DFT results

monoclinic NaFe2Zn2As3 in P2/c, monoclinic | r2SCAN | enthalpy of formation: -0.26 eV atom⁻¹